Calculated properties

compound  symmetry  system  functional  ε(0)
AlFrO2  Fd-3m  -  r²SCAN  10.6
Zn3MgS4  P-4m2  -  PBEsol  8.4
AcLi2BSe3S  Cm  -  PBEsol  12.0
OsRbCsO2F4  Cm  +1.5% (001) biaxial strain  r²SCAN  8.6